First-principles data

[DFT (PBEsol)] Ag2Ca3Si (space group P4/mmm): ρ × λ parallel to the c axis = 24.89 10⁻¹⁶ Ω m²
[DD-RSH-CAM] Mg2Be2Se3Te (space group R3m), -1% uniaxial strain along [1-100]: computed energy band gap = 2.56 eV
[PET-MAD-S 1.6 (machine-learned potential)] Al4TaSc (space group F-43m): min. optical phonon freq. at Γ (imag. as negative) = 143.3 cm-1
[rVV10] ZrAuCl6 (space group P-1), -1% biaxial strain in the (010) plane (remark: without LO-TO splitting): ω_max(Γ) = 329 cm-1